Computed values

DFT (r2SCAN) gives TaCrO4 (No. 65) (start: r²SCAN) an energy gap Eg of the r²SCAN calculation used as input to G₀W₀ of 1.01 eV.

DFT (r2SCAN) predicts that WSc3O6 (No. 206) has a mean atomic volume of 12 Å³/atom.

DFT (r2SCAN) predicts that α-GeTe (R3m) has a calculated density of 5.94 g/cm³ and a cohesive energy of 3.10 eV per atom. Measurements on it find a density of 6.2 g/cm³ and a cohesive energy of 589 kJ/mol (heats of formation).

DFT (r2SCAN) predicts that Mn4Cu5F18 (No. 5) has a max. atomic moment of 4.10 μ_B, a net magnetization of 0.54 T and an energy change from FM to the most stable non-FM ordering of 8.9 meV per magnetic atom.

r2SCAN+rVV10 predicts that EuBr2 (No. 62) has a calculated density of 5.95 g/cm³, an E_hull (compound itself excluded from the hull) of -244 meV per atom and a cohesive energy of 4.11 eV per atom. When EuBr2 (P4/n) is measured, the density is 5.44 g/cm³.

DFT-PBE gives FeSc6Sb (No. 11) a calculated density of 4.08 g/cm³, an E_hull (compound itself excluded from the hull) of 23 meV per atom, a cohesive energy of 4.37 eV per atom and a D(EF) of 0.89 per eV per atom.

r2SCAN+rVV10 predicts that CsSrBi (P4/nmm) has a calculated density of 4.84 g/cm³, an E_hull (compound itself excluded from the hull) of -58 meV per atom and a cohesive energy of 2.66 eV per atom.

DFT (r2SCAN) predicts that ScCrO4H2 (No. 43) has a largest altermagnetic band splitting of 0.17 eV, a mean altermagnetic band splitting of 0.043 eV and an energy gain of the most stable altermagnetic configuration over the lowest non-altermagnetic one of 1.5 meV per magnetic atom.